Formula  Space group  System  Method  Remark  Result
Mn segregant at the coincidence interface between Ir(111) and β-Si3N4(0001)  -  most open Ir site, solute density 1/1.60 nm⁻², coincidence cell 25:3, twist 30°, ε(Si3N4) = 3.2%, 3.2%  DFT (r2SCAN)  not checked against measurements; an idealized interface, with no sites tried inside the Si3N4  segregation energy from a substitutional site in bulk Ir (negative if bound) -0.48 eV
α-cristobalite SiO2(101) with 4.9 Si-H per nm²  -  etch step (*O)3SiH + HF(g) + HF(g) → (*O)3SiF + HF(g) + H2(g) (HF replacing H, with a second HF as the proton's relay), 1.63 nm² cell  RPBE//r2SCAN+rVV10  r2SCAN+rVV10 missed its lab check on barriers  activation barrier (from the adsorbed state) 1.51 eV; transition-state energy (relative to the separated reactants) 1.25 eV; reverse barrier (from the adsorbed products) 2.54 eV
clean Ru(0001) vs. SiOCH modelled as methylated a-SiO2 with 2.8 Si-CH3/nm² and 1.4 OH/nm²  -  initial uptake of bis(ethylcyclopentadienyl)ruthenium after the inhibitor methoxytrimethylsilane (100 Pa; a full layer wherever it stays), precursor partial pressure 10 Pa  transition-state theory on rev-vdW-DF2//r2SCAN+rVV10 (no better than guessing on published processes)  this method missed its lab check on sticking probabilities; first steps on ideal surfaces, not a film's selectivity; one patch of a glass that a learned potential made; the limits are for a further step that takes 1 s or no time; the slab may have a lower form; this approach missed its lab check on selectivity; uptake on Ru(0001) is rough; uptake on SiOCH may be too high  lower limit of log10 of the uptake rate on Ru(0001) over that on SiOCH (150 °C) 6.2; upper limit of log10 of the uptake rate on Ru(0001) over that on SiOCH (150 °C) 9.2
a-InGaZnO4 cooled at a rate of 3 × 10¹² K/s  -  In atom (neighbours O at 2.09, 2.12, 2.15, 2.17 and 2.21 Å; nearest metal Ga at 3.00 Å; 2.11 Å from the defect) at an O vacancy (charge +1; the missing O was bonded to 1 In, 1 Ga and 2 Zn; nearest metals Ga at 1.6 Å, In at 2.1 Å, Zn at 2.5 Å, Zn at 2.5 Å and Zn at 3.7 Å)  HSE06 on r2SCAN geometries  a learned potential made the glass; this form is never the stable one in HSE06  net s spin on the atom (in its PAW sphere) 0.012 electrons; net p spin on the atom (in its PAW sphere) 0.012 electrons; net d spin on the atom (in its PAW sphere) 0.009 electrons
InAl7N8  Cm  Ni on Al's site, an ordered alloy, on the 2a site with 4 N neighbours at a mean 1.91 Å  DD-RSH-CAM  this method missed its lab check on levels  zero phonon line (electron capture at charge 0) 3.33 eV; relaxation energy (electron capture at charge 0) 0.84 eV; mean phonon energy (electron capture at charge 0) 85 meV; lower bound on the Huang Rhys factor (electron capture at charge 0) 9.9; classical barrier to nonradiative capture (electron capture at charge 0) 1.85 eV; emission peak if radiative (electron capture at charge 0) 2.49 eV
cubic Nb  Im-3m, #229  under (123)[11-1] shear, all other stress components relaxed  DFT (r2SCAN)  -  distance between the Nb-Nb neighbours that the load stretches most (at 0% shear strain) 2.861 Å; distance between the Nb-Nb neighbours that the load stretches most (at 1.4% shear strain) 2.887 Å
hydroxylated (-111) face of monoclinic-phase HfO2 bearing 2.3 terminal and 2.3 bridging OH groups per square nanometer  -  C atom (in C12H30HfN3; bonded to 3 H and C; one of 6 alike) of the adsorbed product of the step O-H* + Hf(NEt2)4 → O-Hf(NEt2)3* + HNEt2, areal coverage of 0.76 per square nanometer  PBEsol ΔSCF on r2SCAN+rVV10 geometries  not checked against measurements; the product may have lower forms  core-level C 1s binding-energy shift (relative to C bonded to 3 H and C in gaseous Hf(NEt2)4) -0.35 eV
non-crystalline In–Ga–Zn oxide with [In]:[Ga]:[Zn] = 1:1:4  -  metal atom (of those within 4 Å) whose 1s level changes most at interstitial H (charge +1)  DFT (r2SCAN)  such values missed their lab check; a learned potential made the glass; some sites include a lasting rearrangement of the glass  size of the quadrupole coupling C_Q of ⁶⁷Zn (mean over 8 sites where that is Zn) 24.1 MHz; size of the quadrupole coupling C_Q of ⁶⁷Zn (lowest of 8 sites where that is Zn) 7.1 MHz; size of the quadrupole coupling C_Q of ⁶⁷Zn (highest of 8 sites where that is Zn) 56.7 MHz; scatter (1σ) of the size of the quadrupole coupling C_Q of ⁶⁷Zn (over 8 sites where that is Zn) 15.1 MHz